DFT results

crystal; space group; system; functional; remark; result
SiH3 + OH abstraction channel of the gas-phase O + SiH4 reaction; -; -; PW6B95-D3(BJ)//ωB97X-D3(BJ); "the same calculation in ωB97M-V missed its lab check on activation energies; a structure keeps a stray imaginary mode"; ΔH‡(298 K) relative to separated reactants on the triplet surface -7.9 kJ mol⁻¹
amorphous SiO2 surface with an OH density of 4.1 nm⁻²; -; "reaction O-[C4H12NSi]* + Hf(OtBu)4 → O-Hf(OtBu)3* + [C4H12NSi]OtBu (Hf(OtBu)4 = tetrakis(tert-butoxo)hafnium) at a full inhibitor layer of bis(dimethylamino)dimethylsilane (bound by SiMe2(NMe2)2 + H* → SiC4H12N* + C2H7N; 2.1 per nm²), 1.45 nm² surface unit cell"; rev-vdW-DF2//r²SCAN+rVV10; "not checked against measurements; crowded by its periodic images; one patch of a glass that a learned potential made; the slab has a lower form"; activation energy from the adsorbed state 3.22 eV
Cu; Fm-3m; O atom adsorption on the (111) surface, unreconstructed stepped (332) slab, type-B close-packed step edge with a triangular microfacet, terraces 11.7 Å across, 7.6 Å of step per O atom; r²SCAN+rVV10 on rescaled PBEsol geometries; not checked against measurements; "E_terrace − E_step (total energies at the most stable site of each kind, positive if the step is preferred) 0.29 eV; change in step line energy upon O segregation from the terrace to the step edge -38 meV/Å; log10 of the step-to-terrace site occupancy ratio (most stable site of each, dilute Boltzmann estimate at 25 °C) 4.8; log10 of the step-to-terrace site occupancy ratio (most stable site of each, dilute Boltzmann estimate at 200 °C) 3.0; log10 of the step-to-terrace site occupancy ratio (most stable site of each, dilute Boltzmann estimate at 400 °C) 2.1"
isolated system of one neutral carbon atom and one neutral aluminum atom; -; lowest-energy state found, zero impact parameter, as a function of c.m. collision energy; scalar-relativistic r²SCAN; not checked against measurements; "r_min at 1 eV 1.406 Å; r_min at 3 eV 1.334 Å; r_min at 10 eV 1.178 Å; r_min at 30 eV 0.938 Å; r_min at 100 eV 0.656 Å; r_min at 300 eV 0.4576 Å"
gas-phase reaction SiMe(OMe)3 → Si(OMe)3 + Me; -; -; a collision-limit estimate on r²SCAN-D4//PBE0-D3(BJ); not checked against measurements; "upper bound on log10(k∞/s⁻¹) at 200 °C -23.1; upper bound on log10(k∞/s⁻¹) at 300 °C -15.9; upper bound on log10(k∞/s⁻¹) at 400 °C -10.8"
a Si dangling bond (backed by three Si) near the interface of Al2O3 on Si(001); -; 0.9 Å into the Si from interface 1, the upper (001) face of Si against Al2O3; TASK; "one site in one model; one charge is only metastable; the same calculation in HSE06 failed its lab check"; +1/0 trap level above the silicon valence band edge -0.16 eV
rutile-structured TiO2 with Ti-site Zr substitution (2 in 8 f.u.); -; single SQS, zero stress, space group P1, ideal rutile axes with a ≤ b; LDA; not checked against measurements; "length of lattice vector a 4.623 Å; b-axis lattice constant 4.623 Å; c 2.997 Å; formula unit volume Vfu 32.03 Å^3; largest departure of a unit-cell angle from 90° 0.1 degrees"
I loss from SiHI2* to give SiHI* and I* on Si-terminated C49-TiSi2(021) (a axis shortest, b axis longest); -; -; RPBE//rev-vdW-DF2; "the surface itself rearranges; the saddle has no imaginary mode on a rigid slab"; activation barrier relative to the adsorbed reactant 0.02 eV
CCCHCHCC* on Al/Ir-terminated IrAl(110); -; -; rev-vdW-DF2; -; "minimum adsorbate–surface C–Ir distance 1.92 Å; minimum adsorbate–surface C–Al distance 2.22 Å; longest carbon-carbon bond length in the adsorbate 1.45 Å; carbon–hydrogen bond length in the adsorbate 1.09 Å"
amorphous Al2O3 with 7.2 OH per nm²; -; Hf atom (bonded to 4 Br, and to 3 O of the surface) of intact adsorbed HfBr4, coverage 0.90 per nm²; r²SCAN on r²SCAN+rVV10 geometries; "one small patch, and a learned potential made the glass; the surface is metastable, as it has a lower form; a bond of the surface opens"; "Bader effective charge of hafnium in the ground state 2.42 e; Q_Bader of Hf (final state, incl. core-hole charge) 2.35 e; increase in the adsorbate's Bader electron population with the core hole (an overestimate of the charge transfer) 0.31"
amorphous indium gallium zinc oxide with an atomic ratio of In:Ga:Zn = 2:2:1; -; "O atom (bonded to 3 In and 1 Ga; 3.91 Å from the defect) at interstitial H (charge +1; as a hydroxyl; nearest metals In at 2.3 Å, Ga at 2.6 Å, In at 2.6 Å, In at 2.7 Å and Ga at 2.9 Å)"; r2SCAN; "not checked against measurements; a learned potential made the glass; without the cell's charged background, about 0.2 eV higher per unit of positive charge; with the core hole its sign may differ"; "initial-state contribution to the O 1s binding energy shift from the average over O atoms in the defect-free film 0.45 eV; initial-state O 1s core-level binding energy shift relative to the same atom in the defect-free structure 0.15 eV"
Al0.83Sc0.17N in the flat-layer P6_3/mmc-type hexagonal structure (planarity imposed), 2.08% of cation sites occupied by Y; -; zero stress, one Al39Sc8YN48 special quasirandom structure (SQS); r²SCAN+rVV10; -; "effective coordination of N atoms 4.6; average bond distance of N to its bonded neighbors 1.985 Å"